Task: estimate the BEEF-vdW result for Hf6NiGe2 (space group P-62m).
Answer: calculated band gap 0.00 eV

Q: What does r2SCAN-L give for MgGeP2O8 (space group C2/m) (-2% uniaxial strain along [001])?
A: The calculated band gap is 3.66 eV.